DFT results

Calculations on Pm-3n W(111) on R-3m Bi2Se3(0001) with r2SCAN+rVV10 (remark: this method failed a lab check: work of separation) yield a work of separation per unit area of 2.80 J/m2. With r2SCAN+rVV10, we obtain for P63/mmc MoSe2(0001) on F-43m CdSe(111)A a work of separation per unit area of 0.339 J/m2, a minimum interfacial distance of 3.21 Å and an interface dipole potential of -0.219 eV. Calculations on Fm-3m ZrO2(110) on P-43n Ag3PO4(110) with r2SCAN+rVV10 yield a work of separation per unit area of 1.69 J/m2, a minimum interfacial distance of 2.18 Å and an interface dipole potential of -0.446 eV. With r2SCAN+rVV10, we obtain for Ti5Se4(110)/YP(100) a work of separation per unit area of 0.793 J/m2, a minimum interfacial distance of 2.69 Å and a CPD of -0.382 eV. With r2SCAN+rVV10, we obtain for R-3m SnSb2Te4(0001) on P63/mmc MoSe2(0001) a work of separation per unit area of 0.270 J/m2, a minimum interfacial distance of 3.65 Å and an interface dipole potential of -0.0523 eV. Calculations on Cu(111)/Nb2AlC(0001) with r2SCAN+rVV10 yield a work of separation per unit area of 4.35 J/m2, a minimum interfacial distance of 2.48 Å and a CPD of 0.00583 eV. With r2SCAN+rVV10, we obtain for MgSc2S4(110)/Ca2Ge(011) a work of separation per unit area of 1.14 J/m2, a minimum interfacial distance of 2.57 Å and an interface dipole potential of 1.62 eV. Calculations on Gd2O3(110)/SrTiO3(110) with r2SCAN+rVV10 yield a work of separation per unit area of 1.30 J/m2, a minimum interfacial distance of 2.27 Å and an interface dipole potential of -0.442 eV. With r2SCAN+rVV10, we obtain for GdInO3(11-20)/CuGaS2(101) a work of separation per unit area of 0.938 J/m2, a minimum interfacial distance of 1.87 Å and an interface dipole potential of -1.25 eV. With r2SCAN+rVV10, we obtain for P63/mmc Tm(0001) on P-4m2 InGaAs2(100) [zincblende (110)] (remark: this method failed a lab check: work of separation) a work of separation per unit area of 2.36 J/m2. With r2SCAN+rVV10, we obtain for CaNb2O4(010)/CuAlS2(101) a work of separation per unit area of 0.754 J/m2, a minimum interfacial distance of 2.85 Å and an interface dipole potential of -1.85 eV. With r2SCAN+rVV10, we obtain for P-3m1 SrMg2As2(0001) on Fd-3m Si(110), fit 2 a work of separation per unit area of 1.00 J/m2, a minimum interfacial distance of 2.51 Å and an interface dipole potential of -1.94 eV.